the RPA on parting layers (on PBEsol's orbitals, with r2SCAN+rVV10's spacing and relaxation) run on Bi2SnTe4 (R-3m) finished: exfoliation energy in the random phase approximation = 16.9 meV Å⁻²